At the rigid-ion Morse (force field) level, ZrSnO4 (zirconium tin oxide) (I41md) shows a formation energy referenced to the P42/mnm phases of SnO2 and ZrO2 of 3.645 meV atom⁻¹.